Computed values

crystal	space group	theory	remark	enthalpy of mixing ΔH$_{mix}$ from the P4/mmm end members Ba$_{2}$CoAgN and Ba$_{2}$CoAgC [meV atom⁻¹]
Ba$_{4}$Co$_{2}$Ag$_{2}$CN	I4/mmm, no. 139	MACE-MPA-0 (machine-learned potential)	doubtful: the cell and its end members may not have kept one structure	-8.589